Calculated properties

Mn3N2 in R-3c, (0001) surface, 6.8 Å film | r2SCAN+rVV10 | net magnetic moment μ: 1.48 μB per atom
MnGeCl4 in C2/m, free-standing 2D crystal, 2 monolayers | DFT-LDA | net magnetic moment μ: 0.83 μB per atom
CuDyOSe in P4/nmm | r2SCAN+SOC (remark: not the ground state) | net magnetic moment μ: 1.23 μB per atom
NiPt2Co6 in C2/m | r²SCAN | net magnetic moment μ: 1.40 μB per atom
fluorite neptunium dioxide | LDA (VWN) | net magnetic moment μ: 1.00 μB per atom
MnNi5 in Cmmm, (010) surface, 15.7 Å film | r²SCAN | net magnetic moment μ: 1.19 μB per atom
BaY2Ag3, (110) film, about 8 Å thick (on the ordered crystal's own axes), with Eu for the outermost Ba | r²SCAN | net magnetic moment μ: 0.88 μB per atom
ZrTi2CrN4 (11-20) in R3m, 7.6 Å thick film | GGA-PBEsol | net magnetic moment μ: 0.29 μB per atom
CeAgGe in P63mc | mBEEF | net magnetic moment μ: 0.34 μB per atom
Co4Fe3Ni in P-4m2 | HSE12s | net magnetic moment μ: 2.18 μB per atom
Sc2MnGe2 in P4/mbm | HISS (remark: not the ground state) | net magnetic moment μ: 0.87 μB per atom
ordered FeSi0.5Ge0.5 in P2_1 | HSE | net magnetic moment μ: 0.90 μB per atom; vs experiment: FeSi0.5Ge0.5 (alloy, cubic FeSi type, P213): saturation moment per atom = 0.1 μB (polycrystal, 5 K, spontaneous moment, SQUID magnetometry)